Within LAK on r2SCAN geometries, an O atom (bonded to 2 Ga and 1 Zn; 2.90 Å from the defect) at interstitial H (charge -1; as H on metal; nearest metals Zn at 1.6 Å, In at 2.0 Å, Ga at 2.9 Å, Ga at 3.1 Å and In at 3.3 Å) in reduced-density amorphous InGaZnO4 (ρ = 5.24 g cm⁻³) (remark: such values missed their lab check; a learned potential made the glass; usually not the lowest form at this charge) is found to have a C_Q(¹⁷O) of 5.59 MHz.